DFT results

crystal; case; method; remark; result
OSG network (SiCOH) of composition Si₃₂C₁₆O₄₈H₃₂ whose bridging units are 25% CH₂; reaction Si-O + CH3OH → Si-OCH3 + H-O of one molecule with one Si-O bond, for one representative 1.62 Å Si–O bond, attacked Si coordinated by 3 O and 1 C, leaving O by 2 Si, Si–O–Si angle 143°; transition-state theory on r2SCAN+rVV10; "not checked against measurements; the glass is a bond-switching model; rough, as the saddle's unstable mode wasn't resolved; a higher saddle may lie on the way; no tunnelling or back reaction"; "log₁₀(k0/s⁻¹) at 25 °C, with the zero-point term absorbed into the prefactor k0 10.4; log₁₀ k (k in s⁻¹, from the reactant complex, 400 °C) -6.7; reaction rate per bond at 400 °C in equilibrium with a gas reservoir at 1 bar (log10 of the value in s⁻¹) -9.6; log₁₀(k0/s⁻¹) at 400 °C, with the zero-point term absorbed into the prefactor k0 10.3; log₁₀ k (k in s⁻¹, from the reactant complex, 900 °C) 0.5; reaction rate per bond at 900 °C in equilibrium with a gas reservoir at 1 bar (log10 of the value in s⁻¹) -3.8"
hydrogenated a-SiC containing 42 atom % H (Si₄₀C₄₄H₆₀ supercell); reaction Si-H + CH3OH → Si-OCH3 + H2 of one molecule with one Si-H bond, H bound to 1 Si is displaced from Si with 1 H and 3 C ligands, at a single representative 1.49 Å bond; transition-state theory on r2SCAN+rVV10; "not checked against measurements; the glass is a bond-switching model; no tunnelling or back reaction"; "log₁₀(k0/s⁻¹) at 25 °C, with the zero-point term absorbed into the prefactor k0 14.5; log₁₀ k (k in s⁻¹, from the reactant complex, 400 °C) -0.9; reaction rate per bond at 400 °C in equilibrium with a gas reservoir at 1 bar (log10 of the value in s⁻¹) -14.7; log₁₀(k0/s⁻¹) at 400 °C, with the zero-point term absorbed into the prefactor k0 13.3; log₁₀ k (k in s⁻¹, from the reactant complex, 900 °C) 4.8; reaction rate per bond at 900 °C in equilibrium with a gas reservoir at 1 bar (log10 of the value in s⁻¹) -6.7"
a-As₂Se₃; reaction As-Se + HF → As-F + H-Se of one molecule with one As-Se bond, one bond chosen for product stability, 2.43 Å long, coordination 3 Se at the attacked As and 2 As at the leaving Se, angle at that Se 88°; transition-state theory on r2SCAN+rVV10; "not checked against measurements; a learned potential made the glass; other bonds change too; the highest of 3 saddles; no tunnelling or back reaction"; "log₁₀(k0/s⁻¹) at 25 °C, with the zero-point term absorbed into the prefactor k0 13.7; log₁₀ k (k in s⁻¹, from the reactant complex, 400 °C) 2.0; reaction rate per bond at 400 °C in equilibrium with a gas reservoir at 1 bar (log10 of the value in s⁻¹) -1.3; log₁₀(k0/s⁻¹) at 400 °C, with the zero-point term absorbed into the prefactor k0 12.9; log₁₀ k (k in s⁻¹, from the reactant complex, 900 °C) 6.4; reaction rate per bond at 900 °C in equilibrium with a gas reservoir at 1 bar (log10 of the value in s⁻¹) 1.9"
a-GeS₂; reaction Ge-S + H2S → Ge-SH + H-S of one molecule with one Ge-S bond, one bond chosen for product stability, 2.42 Å long, coordination 2 S at the attacked Ge and 2 Ge at the leaving S, angle at that S 89°; transition-state theory on r2SCAN+rVV10; "not checked against measurements; a learned potential made the glass; leaves out any barrier to the bond's final parting; no tunnelling or back reaction"; "log₁₀(k0/s⁻¹) at 25 °C, with the zero-point term absorbed into the prefactor k0 14.9; log₁₀ k (k in s⁻¹, from the reactant complex, 400 °C) 10.7; reaction rate per bond at 400 °C in equilibrium with a gas reservoir at 1 bar (log10 of the value in s⁻¹) -1.4; log₁₀(k0/s⁻¹) at 400 °C, with the zero-point term absorbed into the prefactor k0 14.0; log₁₀ k (k in s⁻¹, from the reactant complex, 900 °C) 11.9; reaction rate per bond at 900 °C in equilibrium with a gas reservoir at 1 bar (log10 of the value in s⁻¹) 1.5"
a-Si₂N₂O; reaction Si-O + H2S → Si-SH + H-O of one molecule with one Si-O bond, one site picked for a low-lying TS, d(Si–O) = 1.63 Å, ∠Si–O–Si = 122°, attacked Si bound to 3 O + 1 N, leaving O to 2 Si; transition-state theory on r2SCAN+rVV10; "not checked against measurements; a learned potential made the glass; the attacked bond doesn't fully break; no tunnelling or back reaction"; "log₁₀(k0/s⁻¹) at 25 °C, with the zero-point term absorbed into the prefactor k0 14.0; log₁₀ k (k in s⁻¹, from the reactant complex, 400 °C) 4.6; reaction rate per bond at 400 °C in equilibrium with a gas reservoir at 1 bar (log10 of the value in s⁻¹) -4.2; log₁₀(k0/s⁻¹) at 400 °C, with the zero-point term absorbed into the prefactor k0 13.2; log₁₀ k (k in s⁻¹, from the reactant complex, 900 °C) 8.0; reaction rate per bond at 900 °C in equilibrium with a gas reservoir at 1 bar (log10 of the value in s⁻¹) -0.2"
a-HfSiO₄; reaction Si-O + H2S → Si-SH + H-O of one molecule with one Si-O bond, one 1.61 Å site chosen for low transition-state and product energies, attacked Si having 4 O nearest neighbours, leaving O having 1 Si and 1 Hf, at an angle of 137° to the bond; transition-state theory on r2SCAN+rVV10; "not checked against measurements; a learned potential made the glass; other bonds change too; the highest of 2 saddles; includes the molecule's move from another atom, where it may react more easily; the attacked bond doesn't fully break; a higher saddle may lie on the way; no tunnelling or back reaction"; "log₁₀(k0/s⁻¹) at 25 °C, with the zero-point term absorbed into the prefactor k0 13.6; log₁₀(k0/s⁻¹) at 400 °C, with the zero-point term absorbed into the prefactor k0 12.9; log₁₀(k0/s⁻¹) at 900 °C, with the zero-point term absorbed into the prefactor k0 12.7"
amorphous Hf2Si2O5N2; reaction Si-O + H2 → Si-H + H-O of one molecule with one Si-O bond, at one 1.63 Å bond picked for a low product, with the attacked Si bonded to 1 O and 3 N, and the leaving O to 1 Si and 2 Hf at angles of 123° and 126° to the bond; transition-state theory on r2SCAN+rVV10; "not checked against measurements; a learned potential made the glass; the highest of 2 saddles; a higher saddle may lie on the way; no tunnelling or back reaction"; "log₁₀(k0/s⁻¹) at 25 °C, with the zero-point term absorbed into the prefactor k0 9.7; log₁₀(k0/s⁻¹) at 400 °C, with the zero-point term absorbed into the prefactor k0 10.9; log₁₀(k0/s⁻¹) at 900 °C, with the zero-point term absorbed into the prefactor k0 11.2"
BPSG oxide with atomic ratios B/Si = 3/14 and P/Si = 2/14 (simulation cell Si₂₈B₆P₄O₇₅); reaction Si-O + CH3OH → Si-OCH3 + H-O of one molecule with one Si-O bond, at one 1.63 Å bond in a linkage with Si–O–P angle 151°, chosen for a low saddle-point energy, nearest neighbours 4 O for the attacked Si and 1 P plus 1 Si for the leaving O; transition-state theory on r2SCAN+rVV10; "not checked against measurements; the glass is a bond-switching model; rough, as the saddle's unstable mode wasn't resolved; no tunnelling or back reaction"; "log₁₀(k0/s⁻¹) at 25 °C, with the zero-point term absorbed into the prefactor k0 12.6; log₁₀ k (k in s⁻¹, from the reactant complex, 400 °C) 6.0; reaction rate per bond at 400 °C in equilibrium with a gas reservoir at 1 bar (log10 of the value in s⁻¹) 1.7; log₁₀(k0/s⁻¹) at 400 °C, with the zero-point term absorbed into the prefactor k0 12.3; log₁₀ k (k in s⁻¹, from the reactant complex, 900 °C) 8.6; reaction rate per bond at 900 °C in equilibrium with a gas reservoir at 1 bar (log10 of the value in s⁻¹) 2.7"
a-Al₂SiO₅; reaction Al-O + H2 → Al-H + H-O of one molecule with one Al-O bond, at one 1.7 Å bond selected for low transition-state and product energies, attacked Al coordinated by 4 O, leaving O by 2 Al, Al–O–Al angle 126°; transition-state theory on r2SCAN+rVV10; "not checked against measurements; a learned potential made the glass; other bonds change too; the attacked bond doesn't fully break; no tunnelling or back reaction"; "log₁₀(k0/s⁻¹) at 25 °C, with the zero-point term absorbed into the prefactor k0 13.6; log₁₀(k0/s⁻¹) at 400 °C, with the zero-point term absorbed into the prefactor k0 12.9; log₁₀(k0/s⁻¹) at 900 °C, with the zero-point term absorbed into the prefactor k0 12.5"